We ran r2SCAN meta-GGA on the (101) surface of tetragonal ZrTi2Ga4 (I4/mmm) (2 Ga termination above Ti) and found that its work function Φ is 4.5 eV.

We ran r2SCAN meta-GGA on the (001) surface of tetragonal Co2Pt3 (I4/mmm) (Pt termination above Co) and found that its outward shift δz of outer Pt atoms with respect to mid-slab is -0.02 angstrom.